Calculated properties

Calculations on C5H13ClN2O2 (space group P2_1) with HSE yield a calculated band gap of 6.68 eV.